Calculated properties

Cs [Im-3m], (211) surface, ending in Cs over Cs | DFT (r2SCAN) | outer atoms move out from slab middle (Cs) -0.18 Å
(0001)-oriented Zr5GeSb3 surface [P6_3/mcm, #193], top layer a half-occupied layer of Zr2Ge, then Zr3Sb3 | DFT (r2SCAN) | tensile surface stress averaged over directions 1.6 N/m
corundum-type In2S3, Zr dopant on an In site (Zr_In) | r²SCAN with HSE06 band edges (remark: further charges may be stable) | transition level above valence band (+1/0) 1.39 eV | transition level below conduction band (+1/0) 0.00 eV
Ba2CaAg2 [P4/mbm, #127], neutral Ca-site vacancy (V_Ca), in the calcium-rich limit | DFT (r2SCAN) | defect formation energy 0.59 eV